Computed values

r2SCAN, by a search for non-collinear orders run on MnIr4 (I4/m) finished: total magnetic moment allowing for noncollinear order = 0.00 μB per formula unit
r2SCAN, by a search for non-collinear orders run on IrMn3Ta2 (No. 166) finished: total magnetic moment allowing for noncollinear order = 0.00 μB per formula unit
r2SCAN, by a search for non-collinear orders run on Mn3Zn5 (Cmmm) finished: total magnetic moment allowing for noncollinear order = 3.70 μB per formula unit